Calculated properties

Q: What does PBE give for a (110)-oriented film of ScSe (about 12 Å thick, with P for the outermost Se)?
A: The average nearest-neighbor distance ⟨d_NN⟩ is 2.635 Å, the thickness t measured between outermost atomic centres is 9.848 Å and the substituent–host NN distance in the slab is 2.565 Å.

Q: What does HSEsol give for a 2D sheet of Sb₂SeTe₂ (space group R3m) (1 layer) (remark: doubtful)?
A: The conduction band minimum below the vacuum level is 4.62 eV.

Task: estimate the HSE06 result for vanadium at the W position in 2H-WSe₂ (under -0.5% of biaxial strain in the (0001) plane, 25% V) (remark: doubtful).
Answer: theoretical width of the largest electronic gap close to E_F 0.427 eV
As measured, undoped WSe2 (P63/mmc) has a band gap of 1.2 eV (indirect).

Q: What does PBE give for a neutral Zr vacancy defect (Vac_{Zr}) in HfZrO₄ (space group P4̄m2) (24-atom cell)?
A: The cell spin magnetic moment is 4 μ_B and the largest atomic spin magnetic moment is 0.574 μ_B.

Q: What does r²SCAN give for As substituting for Si in Ta2Si (space group I4/mcm) (25% As)?
A: The DOS near E_F (about ±0.4 eV) is 0.571 states/eV per atom.

Task: estimate the PBEsol result for TaC (space group P6₃mc).
Answer: DOS near E_F (about ±0.4 eV) 0.367 states/eV per atom

Q: What does PET-OMAD-S (machine-learned potential) give for Pd₃PtAs₈ (space group R3̄)?
A: The Voigt–Reuss–Hill shear modulus is 61.13 GPa, the isotropic Young's modulus in the Voigt–Reuss–Hill (VRH) scheme is 157.5 GPa, the highest Gamma-point phonon wavenumber of the calculated cell is 264.7 cm^-1, the excess enthalpy over a mechanical mixture of Pa3̄ PtAs₂ and Pa3̄ PdAs₂ is -1.303 meV atom⁻¹, the Poisson's ratio (Hill) is 0.288 and the longitudinal wave velocity of the polycrystalline aggregate is 4.892 km s⁻¹.

Q: What does PET-OMat-S (machine-learned potential) give for a neutral Li interstitial (Liᵢ) in Sr₅CdO₆ (space group Pmmm) (24-atom cell, from the pure elements)?
A: The formation energy E_f is 0.79 eV.

Task: estimate the PBEsol result for the (101) surface of L10 MnGa (space group P4/mmm) (13.1 Å film).
Answer: work function φ 4.48 eV

Q: What does PBE+D3(BJ) give for a 2D sheet of MgPbO₂ (space group P4mm) (1 layer)?
A: The enthalpy of formation is -1.61 eV atom⁻¹.

Task: estimate the WC result for neutral Au on the Sb site (Au_{Sb}) in AuSn₂Sb₂ (space group P1̄) (30-atom cell).
Answer: DOS near E_F (about ±0.4 eV) 0.396 states/eV per atom

Task: estimate the PW91 result for the (010) surface of PtPdGeSi (space group Pmc21) (18.3 Å film).
Answer: DOS near E_F (about ±0.2 eV) 0.336 states/eV per atom